The (N_O + Ta_Hf) complex in o-hafnium oxide (Pca2₁, #29) (charge +1, at a 3-fold site of O, C1 symmetry, atom: the defect's N, with 1 Ta, 2 Hf and 4 O as neighbours) was studied in HSE06 at r2SCAN's lattice, where its Einstein wavenumber ν̃_E in the stiffest direction with the remaining atoms held fixed equals 679 cm^-1. SiC (silicon carbide) (F4̄3m, #216) ([111] compression with full transverse and shear relaxation) was studied in r2SCAN meta-GGA, where its stored elastic energy at 0.8% strain in compression equals 1.2 meV per atom, its stored elastic energy at 2% strain in compression equals 7.6 meV per atom, its stored elastic energy at 4% strain in compression equals 31.0 meV per atom, its stored elastic energy at 6% strain in compression equals 71.4 meV per atom, its stored elastic energy at 8% strain in compression equals 129.6 meV per atom and its stored elastic energy at 10% strain in compression equals 206.6 meV per atom. Within r2SCAN+rVV10, a surface Ga atom (bonded to 3 O, and to N of the adsorbate; 1.1 Å below the adsorbate-free surface's top heavy atom) beside intact adsorbed SiH2(NHtBu)2 on amorphous InGaZnO₄ with 6.9 OH groups/nm² (areal coverage of 0.43 per square nanometer) (remark: one small patch, and a learned potential made the glass; the surface is metastable, as it has a lower form; a bond of the surface opens) is found to have a Ga-O bond length (min) of 1.83 Å, a length of the longest gallium–oxygen bond of 1.88 Å and a distance from surface Ga to the bonded N atom of the adsorbate of 1.98 Å. Within binary-encounter-Bethe (BEB) theory on Hartree-Fock orbitals with an ωB97M-V threshold, gaseous Co(CO)2(NO)(thf) (name: dicarbonyl(nitrosyl)(tetrahydrofuran)cobalt) (remark: not checked against measurements; its ionization threshold is unsure; Hartree-Fock's electronic state differs from DFT's, so it's rougher; spin-contaminated) is found to have a 50 eV total electron ionisation (EI) cross-section of 18.1 Å², a 70 eV total electron ionisation (EI) cross-section of 20.4 Å², a 100 eV total electron ionisation (EI) cross-section of 21.0 Å², a 200 eV total electron ionisation (EI) cross-section of 18.2 Å², a 500 eV total electron ionisation (EI) cross-section of 11.5 Å² and a 1000 eV total electron ionisation (EI) cross-section of 7.22 Å². A Cᵢ center in antimonselite (antimony selenide) (under the most favourable growth conditions for the dopant, Δμ_C = 0 eV relative to the elemental phase) was studied in r2SCAN+rVV10 with HSE06 band edges (remark: a lower state may be missing; not checked against measurements), where its energy of formation for net charge +4 with the electron chemical potential at the VBM equals 1.23 eV, its energy of formation for net charge +3 with the electron chemical potential at the VBM equals 1.84 eV, its energy of formation for net charge +2 with the electron chemical potential at the VBM equals 2.01 eV, its energy of formation for net charge +1 with the electron chemical potential at the VBM equals 3.04 eV, its energy of formation for net charge 0 with the electron chemical potential at the VBM equals 3.79 eV and its energy of formation for net charge -1 with the electron chemical potential at the VBM equals 4.26 eV. Within ωB97M-V//ωB97X-D3(BJ), gaseous P(SiMe3)Cl2 (name: dichloro(trimethylsilyl)phosphine) is found to have a contribution of phosphorus 3p atomic orbitals to the molecular orbital that loses an electron on vertical ionization of 48 %, a contribution of chlorine 3p atomic orbitals to the molecular orbital that loses an electron on vertical ionization of 28 %, a contribution of silicon 3p atomic orbitals to the molecular orbital that loses an electron on vertical ionization of 8 %, a contribution of carbon 2p atomic orbitals to the molecular orbital that loses an electron on vertical ionization of 6 %, a contribution of phosphorus 3s atomic orbitals to the molecular orbital that loses an electron on vertical ionization of 5 % and a √⟨r²⟩ of the orbital emptied upon vertical ionization of 2.0 Å. The reaction CH3* + H* → CH4(g) (recombinative desorption) at two neighbouring rebonded atoms at a step's foot (Si-CH3 and Ge-H) on otherwise H-passivated Si(001)-2×1 surface with rebonded SB steps (surface supercell of 4.73 nm²) was studied in HSE06-D3(BJ)//r2SCAN+rVV10 (remark: not checked against measurements; a state with two lone dangling bonds may have a lower, spin-polarized form), where its reaction energy with products at infinite separation equals 1.81 eV, its energy of reaction to the adsorbed products (desorption not included) equals 1.64 eV and its product desorption energy equals 0.17 eV. Within rev-vdW-DF2, an ordered monolayer of the aminosilane C11H19NSi (O-H* + R-SiMe2(NMe2) → O-SiMe2R* + HNMe2, R = benzyl) on α-SiO₂(0001) (quartz) bearing 9.7 geminal Si-OH groups per nm² (coverage 1.95 molecules nm⁻², 2 per surface cell) (remark: not checked against measurements) is found to have an energy of reaction per attached molecule starting from the unfunctionalised substrate and the gas (negative if downhill) of -0.84 eV and a ΔE_rxn per unit area (vs uncoated surface + gas, negative if exothermic) of -1.6 eV/nm². Within PBEsol ΔSCF on r2SCAN+rVV10 geometries, a surface Zr atom (bonded to 6 O; 0.9 Å below the adsorbate-free surface's top heavy atom) beside reacted EtOH (split into C2H5O (on Zr) and H (on O)) on clean (001) face of ZrO₂ in the monoclinic phase (areal coverage of 0.93 per square nanometer) (remark: its lab check passed, but had no case like this; the surface is metastable, as it has a lower form; its calibration, in a metal, may not carry over; other products may be lower; less sure for a transition metal in a compound) is found to have a Zr 3d5/2 binding energy (referenced to the vacuum level of the adsorbate-free surface, calibrated to one measured line) of 187.01 eV. wurtzite ZnS with Ca on 8.33% of the cation sites (stress-free, one quasi-random Zn44Ca4S48 cell, single domain) was studied in r2SCAN+rVV10 (remark: not checked against measurements), where its elastic modulus C11 equals 115 GPa, its elastic modulus C12 equals 61 GPa, its elastic modulus C13 equals 51 GPa, its elastic modulus C33 equals 112 GPa and its elastic modulus C44 equals 25 GPa. Within r2SCAN with a full core hole, an O atom (neighbours Ga at 1.99 Å (which has 5 O), In at 2.10 Å (5 O), In at 2.16 Å (5 O), In at 2.48 Å (6 O)) in amorphous In-Ga-Zn oxide (In:Ga:Zn = 10:1:1) (defect-free, quenched sample 6, 1 eV broadening, energy scale calibrated to ZnO's measured peak) (remark: such values missed their lab check; a learned potential made the glass) is found to have an oxygen K-edge XAS onset (0.25 Mb cross-section threshold) of 532.07 eV, a centre of gravity of the oxygen K-edge X-ray absorption spectrum over 528–548 eV of 538.22 eV, a location of the 1st of 2 maxima in the O K-edge absorption cross-section of 534.0 eV and an O K-edge absorption peak energy (2nd of 2 peaks) of 536.6 eV. An In atom (bonded to 6 O; 3.90 Å from the defect) at interstitial H (charge -1; as H on metal; nearest metals In at 1.8 Å, Ga at 1.9 Å, In at 2.5 Å, Zn at 2.6 Å and In at 3.2 Å) in amorphous In-Ga-Zn-O (In:Ga:Zn = 2:3:1) was studied in r2SCAN meta-GGA (remark: not checked against measurements; a learned potential made the glass; usually not the lowest form at this charge; without the cell's charged background, about 0.2 eV higher per unit of positive charge; with the core hole its sign may differ), where its ΔE_B(In 1s, initial state) with respect to the pristine-film In average equals -0.36 eV and its In 1s binding energy shift without final-state effects, relative to the same atom in the absence of the defect equals -0.35 eV. Within r2SCAN ΔSCF, the (In_Cd + P_Te) complex in cubic cadmium telluride (charge 0, atom: In with 1 P at 2.51 Å and 3 Te at 2.87 Å, part of the defect) (remark: such values missed their lab check, which had only other elements) is found to have a ΔE_B(In 3d) relative to In_Cd (q = +1) of -0.53 eV, an initial-state term of ΔE_B(In 3d) (reference: In on the Cd site, defect charge +1) of -0.55 eV and a final-state contribution to the In 3d core-level shift relative to In on the Cd site in charge state +1 of 0.02 eV. Within DD-r2SCAN, an In_P center in zinc-blende indium phosphide (F4̄3m, #216) (charge-state-specific ground-state geometry) (remark: the spin is unsure) is found to have an ε(0/−) − E_v of 1.02 eV, a pressure derivative of the (0/-1) level position above the valence-band maximum of 3 meV/GPa and a rate of change with pressure of E_C − E_T for the (0/-1) level of 84 meV/GPa. Within PBE0-D3(BJ)/SMD//B3LYP-D4, the aqueous cleavage of the Si-Si bond of Si(OH)3-Si(OH)3 (a cluster model of silicon) by HF (3 further explicit waters, etchant at 1 mol/L, associative path) (remark: this method missed its lab check) is found to have a Gibbs free energy of the product complex relative to the separated reactants at 25 °C of -120.4 kJ/mol. Within HISS, a Si dangling bond back-bonded to three Si atoms near the SiO₂/Si(001) interface (model 3) (0.8 Å into the Si from interface 2, total charge 0, reaction: Si• + HCl → Si-Cl + H) (remark: one path at one site in one model; the start was held apart, and is no minimum; the released atom ends up bonded, not free; may include a change elsewhere in the stack; not checked against measurements) is found to have an E_TS − E_IS of 0.55 eV and an energy of the final state relative to the initial state of -0.62 eV.